formula; space group; method; volume [Å³/atom]
Pb₂AlNbO₆; P4/mmm, no. 123; BEEF-vdW; 13
Ti₃TaAl₄; C2, no. 5; BEEF-vdW; 16
SrZrAg₂Zn₂; P3̄m1, no. 164; GAM; 24
ScAl₂N₃; I4̄m2, no. 119; DFT-r2SCAN; 12
In₃GaAl₂Sb₆; Pmm2, no. 25; DFT (LDA); 31
Pt₃Cu₂; P3̄m1, no. 164; DFT-PBEsol; 14
V₂Sn; I4/mmm, no. 139; r2SCAN-L; 16
Ba₂SrWO₆; C2/m, no. 12; DFT-PBEsol; 16